First-principles data

According to HSE06@PBE, CdZnW₂O₈ (space group P2) (-1.5% strain applied along the [010] axis) has a calculated smallest direct gap of 4.772 eV. At the HSE06@PBE level, Mo₂SSe₂Te (space group P3m1) (biaxially strained by -1.5% in the (0001) plane) shows a calculated smallest direct gap of 1.831 eV.